{"formula": "Sc4SnO", "sg": "C2/c", "case": "(100) surface", "xc": "r2SCAN", "surface energy [J m-2]": 1.13}
{"formula": "Zr2NiGa3", "sg": "P2/m, no. 10", "xc": "r2SCAN", "E_f [eV/atom]": -0.61}
{"formula": "Sr2Bi2O2S3", "sg": "C2/m, no. 12", "xc": "r2SCAN", "mass density [g cm⁻³]": 5.82, "cohesive energy [eV/atom]": 4.24}
{"formula": "BeTe", "sg": "F-43m", "xc": "r²SCAN, without spin-orbit coupling, over all directions", "electron effective mass m* [m_0]": 0.38}
{"formula": "MgZnSnO4", "sg": "Imma, no. 74", "xc": "r2SCAN", "mass density [g cm⁻³]": 5.64, "decomposition energy (negative if stable) [meV atom⁻¹]": -10, "cohesive energy [eV/atom]": 4.65}
{"formula": "lithium metagallate", "sg": "Pna2_1, no. 33", "xc": "r²SCAN for the defects, against the other code's G0W0 band edges", "p-type pinning level above the G0W0 valence band edge [eV]": 2.21, "depth of the n-type pinning level below the G₀W₀ quasiparticle CBM [eV]": -0.16}
{"formula": "Ca2InN (10-10) surface", "sg": "P6_3/mmc, no. 194", "xc": "r2SCAN", "work function Φ [eV]": 2.35}
{"formula": "In7RhSe20", "sg": "P1, no. 1", "xc": "r²SCAN+rVV10", "modulus of elasticity in shear [GPa]": 11, "Young's modulus (Y) [GPa]": 27}
{"formula": "NbVO5", "sg": "P4/nmm, no. 129", "xc": "HSE06", "computed smallest valence-to-conduction band separation at the same k-point [eV]": 3.08}
{"formula": "Cu3AlSe4 (110) surface", "sg": "I-42m, no. 121", "xc": "r2SCAN", "surface energy [J m-2]": 0.49}
{"formula": "Mo3Al8", "sg": "C2/m, no. 12", "xc": "r2SCAN", "modulus of elasticity in shear [GPa]": 116, "Young's modulus (Y) [GPa]": 277}
{"formula": "La6Mg22Al", "sg": "Fm-3m, no. 225", "xc": "r2SCAN", "mass density [g cm⁻³]": 2.94, "cohesive energy [eV/atom]": 2.33, "DOS(EF) [per eV per atom]": 0.728}